First-principles data

Q: What does r2SCAN give for NaBeSb (P6₃/mmc)?
A: The average Bader charge of Na is 0.84 e, the average Bader charge of Be is 1.45 e and the average Bader charge of Sb is -2.29 e.

Task: estimate the r2SCAN+rVV10 result for Ca₃GeBr₈ (R3̄m).
Answer: average Bader charge of Ca 1.56 e, average Bader charge of Ge 1.01 e and average Bader charge of Br -0.71 e

Task: estimate the r2SCAN+rVV10 result for Tl₂Ag₂ZrSe₄ (C2/m).
Answer: average Bader charge of Tl 0.57 e, average Bader charge of Ag 0.23 e, average Bader charge of Zr 2.04 e and average Bader charge of Se -0.91 e

Task: estimate the r2SCAN result for CsCl-type ZrCo.
Answer: average Bader charge of Zr 1.36 e and average Bader charge of Co -1.36 e

Task: estimate the r2SCAN result for YCu₈In₃ (R3m).
Answer: average Bader charge of Y 1.64 e, average Bader charge of Cu -0.29 e and average Bader charge of In 0.22 e

Task: estimate the r2SCAN result for K3Ag2PbF9 (P-3m1).
Answer: average Bader charge of K 0.91 e, average Bader charge of Ag 1.05 e, average Bader charge of Pb 1.94 e and average Bader charge of F -0.75 e

Q: What does r2SCAN+rVV10 give for Ca₃PdBi₃ (C2/m)?
A: The average Bader charge of Ca is 1.37 e, the average Bader charge of Pd is -0.83 e and the average Bader charge of Bi is -1.10 e.

Q: What does r2SCAN give for Ta₂Si₂O₈(SO₄) (Cc)?
A: The average Bader charge of Ta is 3.14 e, the average Bader charge of Si is 3.35 e, the average Bader charge of S is 4.18 e and the average Bader charge of O is -1.43 e.

Q: What does r2SCAN+rVV10 give for RbCrP₂Se₂S₅ (C2)?
A: The average Bader charge of Rb is 0.86 e, the average Bader charge of Cr is 1.37 e, the average Bader charge of P is 1.29 e, the average Bader charge of Se is -0.46 e and the average Bader charge of S is -0.78 e.

Task: estimate the r2SCAN+rVV10 result for CsLaSiS₄ (P2₁/m).
Answer: average Bader charge of Cs 0.84 e, average Bader charge of La 1.96 e, average Bader charge of Si 2.70 e and average Bader charge of S -1.37 e

Task: estimate the r2SCAN+rVV10 result for Cs2Ga6Ge3Te14 (P-3m1).
Answer: average Bader charge of Cs 0.81 e, average Bader charge of Ga 0.68 e, average Bader charge of Ge 0.39 e and average Bader charge of Te -0.49 e

Task: estimate the r2SCAN result for Np2MnIr3 (R-3m).
Answer: average Bader charge of Np 1.33 e, average Bader charge of Mn 0.61 e and average Bader charge of Ir -1.09 e

Q: What does r2SCAN give for La₂Ir₄ZnAs₃ (P4̄m2)?
A: The average Bader charge of La is 1.62 e, the average Bader charge of Ir is -0.82 e, the average Bader charge of Zn is 0.38 e and the average Bader charge of As is -0.12 e.

Task: estimate the r2SCAN+rVV10 result for DyH₂I (R3̄m).
Answer: average Bader charge of Dy 1.87 e, average Bader charge of H -0.64 e and average Bader charge of I -0.59 e

Q: What does r2SCAN+rVV10 give for Na2Ni(NH3)2(NH2)4 (I4/m)?
A: The average Bader charge of Na is 0.87 e, the average Bader charge of Ni is 0.76 e, the average Bader charge of N is -1.21 e and the average Bader charge of H is 0.34 e.

Task: estimate the r2SCAN result for Ca3Pt3Al (Cmcm).
Answer: average Bader charge of Ca 1.38 e, average Bader charge of Pt -1.89 e and average Bader charge of Al 1.55 e